Computed values

## clean (001)-oriented monoclinic ZrO₂ surface, surface Zr atom (bonded to 6 O, and to O of the adsorbate; 1.1 Å below the adsorbate-free surface's top heavy atom) beside reacted acetylacetone (enol) (split into C5H7O2 (on Zr) and H (on O)), coverage 0.93 per nm²
PBEsol ΔSCF on r2SCAN+rVV10 geometries results
remark: its lab check passed, but had no case like this; the surface is metastable, as it has a lower form; other products may be lower; less sure for a transition metal in a compound
ΔBE(Zr 3d5/2) vs. the substrate peak: -0.04 eV

## α-cristobalite SiO2(101) with 4.9 single silanols per nm², Zr atom (in C6H17N3Zr; bonded to 3 N and C, and to 2 O of the surface) of the adsorbed product of the step O-Zr(NMe2)3* + O → O-Zr(NMe2)2(NMeCH2)* + OH (earlier: Zr(NMe2)4 binds at O-H and loses NMe2 as HNMe2), coverage 0.61 per nm²
HSE06 ΔSCF on r2SCAN+rVV10 geometries results
remark: not checked against measurements; the product may have lower forms; less sure for a transition metal in a compound
ΔBE(Zr 3d5/2) relative to Zr bonded to 4 N in gas-phase Zr(NMe2)4: 0.74 eV

## clean Cu(111) surface, Zr atom (bonded to 4 N, and to Cu of the surface) of intact adsorbed Zr(NMe2)4, coverage 0.67 per nm²
PBEsol ΔSCF on r2SCAN+rVV10 geometries results
remark: not checked against measurements; less sure for a transition metal in a compound
core-level Zr 3d5/2 binding-energy shift (relative to Zr bonded to 4 N in gaseous Zr(NMe2)4, after adding the adsorbate-free surface's work function): 0.09 eV